First-principles data

HfZr2WC4 (#166), (10-14) surface plane
functional: DFT-r2SCAN
work function: 3.77 eV

CaRh2B2 (#70), (100) surface plane
functional: DFT-r2SCAN
work function: 3.87 eV